Task: estimate the HISS result for Nb8Ni (space group I4/mmm).
Answer: theoretical band gap 0.0 eV

Q: What does HSE06 give for a tantalum-on-niobium substitution (TaNb) (site 2 of 2) in Nb3SnS6 (space group P6322) (sublattice concentration 1/12)?
A: The density of states within about 0.4 eV of the Fermi level is 0.253 states/eV per atom.

Q: What does PET-OMAD-S (machine-learned potential) give for Y2SeSTe (space group Imm2)?
A: The volume is 30 Å³/atom.

Q: What does LDA give for the (100) facet of Hg2Zn3S4Se (space group I-4m2) (thickness t = 7.9 Å)?
A: The theoretical band gap is 1.4 eV.

Q: What does r2SCAN give for a neutral H interstitial in RbC (space group Pnma) (32-atom cell)?
A: The net spin moment of the cell is 1 μB and the largest spin moment on one atom is 0.163 μB.

Task: estimate the PBEsol result for a (110) slab of Sc2NiGa (thickness: approx. 9 Å, indexing: ordered cell).
Answer: work function 3.8 eV

Q: What does HSE06+D3(BJ) give for HfZr2S2Te2Se2 (space group Cm) (remark: doubtful: it includes the strain energy of another functional's geometry)?
A: The energy of mixing from HfZr2S2Se4 and HfZr2S2Te4 in the Cm structure is 6.148 meV/atom.

Q: What does PBEsol give for a (0001) slab of Ca4Pt2Pd (ca. 8 Å thick, in the ordered crystal's own setting, outermost Ca sites occupied by Mg)?
A: The work function is 3.6 eV.